{"formula": "SbSr2", "sg": "I4/mmm", "case": "(100)-oriented surface, 4.9 Å thick layer", "xc": "HSE06", "calculated band gap [eV]": 0.33}
{"formula": "CoCu2Se4Sn", "sg": "I-42m", "case": "lead atom occupying a copper lattice site (PbCu), 1 out of 8", "xc": "r2SCAN+rVV10", "substitution energy [eV]": 1.15}
{"formula": "ordered SnS1.6Se0.4", "sg": "P-3m1", "case": "neutral selenium-on-sulfur antisite (SeS) (site 1 of 4), pure-element reservoirs, 45-atom supercell", "xc": "SCAN+rVV10", "remark": "doubtful: it includes the strain energy of another functional's geometry", "formation energy [eV]": 0.27}
{"formula": "CoGe2Zr2", "sg": "C2/m", "case": "(010)-oriented surface, 3.9 Å thick layer", "xc": "r2SCAN", "surface energy [J/m2]": 2.07}